With DFT (r2SCAN), we obtain for Ge₂Pd₄Sc₃Si₂ (Immm) a bulk modulus of 141 GPa. Calculations on AgCu₄Y₅ (P4/mmm) with DFT (r2SCAN) yield a calculated bandgap energy of 0.00 eV.